Computed values

cubic double perovskite strontium aluminum tantalate by r²SCAN -> centroid of the Sr-projected phonon DOS 135 cm^-1, centroid of the Al-projected phonon DOS 409 cm^-1, centroid of the Ta-projected phonon DOS 194 cm^-1, centroid of the O-projected phonon DOS 438 cm^-1
FeSi-type RuSi (space group P213) by r²SCAN (remark: without LO-TO splitting) -> highest optical phonon frequency at Γ 446 cm^-1
Cs₅Nb₂S₄Br₉ (space group #71), T = 300 K by r2SCAN+rVV10 -> third-order force as a percentage of the second-order force for classical thermal displacements 20, Γ_4ph as a percentage of Γ_total for heat-carrying phonons 12, tunnelling contribution as a percentage of thermal conductivity 20
ZnNiCoF6 (space group P-31c), at 300 K by r2SCAN+U -> third-order force as a percentage of the second-order force for classical thermal displacements 21, Γ_4ph as a percentage of Γ_total for heat-carrying phonons 6, tunnelling contribution as a percentage of thermal conductivity 8